| formula | theory | remark | result |
|---|---|---|---|
| melt-quenched amorphous Al–Hf–O (32.6 at.% Al, 6.2 at.% Hf and 61.2 at.% O) | r2SCAN+rVV10 | a learned potential made the glass | mass per unit volume 4.442 g/cm³; Young's modulus 159.453 GPa; mean cation coordination number 4.864; mean bond length 1.868 Å; formation energy per atom (E_form) -3.317 eV/atom |
| melt-quenched amorphous Hf–Si–Al–Y–O (11.2 at.% Hf, 9 at.% Si, 7.9 at.% Al, 7.9 at.% Y and 64 at.% O) | r2SCAN+rVV10 | a learned potential made the glass | volumetric mass density 5.60 g/cm³ |
| a-FeHfB (atomic ratio Fe:Hf:B = 72:12:16) | DFT-r2SCAN | a learned potential made the glass | volumetric mass density 8.83 g/cm³ |
| melt-quenched amorphous Zn–In–Si–Sn–O (13.8 at.% Zn, 8.7 at.% In, 8.7 at.% Si, 8.3 at.% Sn and 60.6 at.% O) | r2SCAN+rVV10 | a learned potential made the glass | mass per unit volume 5.464 g/cm³; Young's modulus 96.940 GPa; mean cation coordination number 4.928; mean bond length 1.990 Å; formation energy per atom (E_form) -2.005 eV/atom |
| a-TiWCo (atomic ratio Ti:W:Co = 58:35:7) | DFT-r2SCAN | a learned potential made the glass | mass per unit volume 9.837 g/cm³; mean number of nearest neighbours 12.51; mean bond length 2.857 Å; formation energy per atom (E_form) 0.143 eV/atom |
| melt-quenched amorphous NiTiN (atomic ratio Ni:Ti:N = 50:28:22) | DFT-r2SCAN | a learned potential made the glass; the alloy has partly unmixed; some cells are partly ordered | volumetric mass density 6.82 g/cm³ |
| a-Al9Y | DFT-r2SCAN | a learned potential made the glass; some cells are partly ordered | volumetric mass density 3.05 g/cm³ |
| amorphous Zr40Bi34Te26 oxide | r2SCAN+rVV10 | a learned potential made the glass | volumetric mass density 6.32 g/cm³ |